According to r2SCAN, TaSrN2 (#166) has a mean density of states in a window of roughly ±0.2 eV centred on E_F of 0.344 states/eV per atom, a mean Fermi speed of 5.666 10⁵ m/s, a Drude plasma energy ħω_p averaged over directions of 5.071 eV, an intraband plasma frequency ω_p (E ∥ ab) of 5.454 eV, a Drude plasma frequency for light polarized along c of 4.201 eV and a ρ_0λ averaged over transport directions of 12.21 10⁻¹⁶ Ω m².
At the PBEsol level, IrRuCaSi2 (#119) shows a minimum optical phonon frequency ω_min at the Γ point (imaginary modes negative) of 161.5 cm-1, a phonon-limited basal-plane resistivity at room temperature of 27.14 μΩ·cm, a phonon contribution to the c-axis resistivity at room temperature of 18.41 μΩ·cm, an EPC constant λ of 0.324 and a mean free path of electrons at room temperature of 6.786 nm.
According to PET-OMat-S (machine-learned potential), Al2GaN2P (#8) (remark: without LO-TO splitting) has a highest-frequency Γ mode without LO–TO splitting of 659 cm-1.
At the PBEsol level, ZnMgRb2STe2 (#8) (using the K2MgZnSTe2 cell parameters) (remark: without LO-TO splitting) shows a highest-frequency Γ mode without LO–TO splitting of 397 cm-1.
According to HSE06, InCsBr3 (#44) (-4.5% (001) biaxial strain, out-of-plane dimension fixed) has a computed band gap of 3.54 eV.
At the rev-vdW-DF2 level, orthorhombic perovskite AlScO3 shows a computed band gap of 4.66 eV.
According to HSE12, ThCr2Si2-type Co2SrSi2 has an atomic volume of 16.2 Å³/atom.
According to PBEsol, AlGa3In2Sb6 (#25) has a Debye temperature Θ_D from the average sound velocity of 231.5 K.
At the r2SCAN level, Ag4HfMg (#65) shows a mean density of states in a window of roughly ±0.4 eV centred on E_F of 0.365 states/eV per atom and an ω_max(Γ) of the simulation cell of 234.2 cm-1.
At the HSE06+D3(BJ) level, ThOHF (#166) shows a computed band gap of 5.77 eV.
At the HSE06 level, Pb2Sn2S2TeSe (#6) (+2.4% strain along the [100] axis, no transverse cell relaxation) shows a computed band gap of 1.05 eV.
According to HSE12, B4PAsSb2 (I-42m) (+3% biaxial strain in the (001) plane) has a computed band gap of 1.23 eV.
At the PBEsol level, Pb2GeSiSe8 (#12) shows an atomic volume of 24.9 Å³/atom.
At the r2SCAN level, GaCoBa2 (#160) (uniaxial strain ε = +0.5% along [11-20]) shows a unit-cell parameter a of 4.283 Å, a lattice parameter c of 26.79 Å, a mass density of 4.699 g/cm^3, an average nearest-neighbor distance of 2.884 Å, a d_min(Co–first shell) of 2.472 Å and a longest Co–neighbour distance in the first coordination sphere of 2.481 Å.
At the r2SCAN level, K2TeBr4I2 (C2/m) shows an atomic volume of 38.0 Å³/atom.
According to PBEsol, Pd2Ge (#129) has a formation energy from the elements of -0.52 eV atom⁻¹.
According to PBEsol, SrCaGa2 (Amm2) has a Poisson's ratio (Hill) of 0.233, a v_L (polycrystal) of 3.930 km s⁻¹, an aggregate shear-wave velocity V_S of 2.319 km s⁻¹ and a Debye temperature Θ_D from the average sound velocity of 254.3 K.
At the OFR2 level, Y3SbAsSe (C2) shows a mean density of states in a window of roughly ±0.4 eV centred on E_F of 0.302 states/eV per atom and a ΔH_mix relative to Y3Sb2Se (Immm) and Y3As2Se (Immm) of 16.18 meV/atom.
According to MACE-MPA-0 (machine-learned potential), In2AgCa3 (#123) has a formation energy from the elements of -0.42 eV atom⁻¹.
At the PET-MAD-S 1.6 (machine-learned potential) level, MgCd4S2Te3 (R3m) shows a minimum optical phonon frequency ω_min at the Γ point (imaginary modes negative) of 22.60 cm-1, a lattice thermal conductivity (κ_xx + κ_yy + κ_zz)/3 at room temperature of 2.844 W m⁻¹ K⁻¹, a basal-plane (⊥ c) lattice thermal conductivity at room temperature of 3.105 W m⁻¹ K⁻¹ and an average κ_L at room temperature (isotopically pure) of 2.880 W m⁻¹ K⁻¹.
According to MS1, Ti2TaN3 (#186) has a mean density of states in a window of roughly ±0.4 eV centred on E_F of 0.467 states/eV per atom.
According to PBEsol, Ru4Nb5Hf3 (#139) (uniaxial strain ε = -2% along [001]) has a minimum optical phonon frequency ω_min at the Γ point (imaginary modes negative) of 77.57 cm-1.
According to r²SCAN+D4, K2RbH3 (#71) has a formation energy from the elements of -0.25 eV atom⁻¹.
According to PET-OMat-S (machine-learned potential), Au2V5Zr (#115) has a B_0 of 154 GPa.